1. Ti<sub>2</sub>HfCN<sub>2</sub> (I4/mmm, tetragonal), -4.5% [001] uniaxial strain: PBEsol density of states within about 0.2 eV of the Fermi level 0.336 states/eV per atom, energy relative to the unstrained cell 47.43 meV/atom, uniaxial stress, positive in tension -35.36 GPa
2. HfTa<sub>2</sub>TiSi<sub>4</sub> (Pmmm, orthorhombic): PBE density of states within about 0.2 eV of the Fermi level 0.479 states/eV per atom
3. PtPdSi2 (Pmc21), +1% uniaxial strain along [001]: revTPSS density of states within about 0.2 eV of the Fermi level 0.245 states/eV per atom
4. TaGe<sub>2</sub> (I4/mmm, tetragonal): PBE density of states within about 0.2 eV of the Fermi level 0.285 states/eV per atom, mean Fermi velocity 7.740 10⁵ m/s
5. AlBBi<sub>2</sub> (R3m, rhombohedral), pressure: 3 GPa: PBEsol density of states within about 0.2 eV of the Fermi level 0.151 states/eV per atom, mean Fermi velocity 4.525 10⁵ m/s
6. SnSi<sub>3</sub>CGe<sub>3</sub> (Pm, monoclinic), +2% (001) biaxial strain: optB88-vdW density of states within about 0.2 eV of the Fermi level 0.135 states/eV per atom
7. ZrWGe<sub>2</sub>Si<sub>2</sub> (Amm2, orthorhombic): r2SCAN density of states within about 0.2 eV of the Fermi level 0.330 states/eV per atom
8. TiMoCN (P3m1, trigonal), constrained to the ZrMoCN lattice: LDA density of states within about 0.2 eV of the Fermi level 0.566 states/eV per atom, mean Fermi velocity 2.691 10⁵ m/s